Calculated properties

Compound & Symmetry & Theory & Heat of formation [eV atom⁻¹] \\
\hline
CrBaO₃ & P6₃/mmc, hexagonal & r²SCAN+rVV10 & -2.69 \\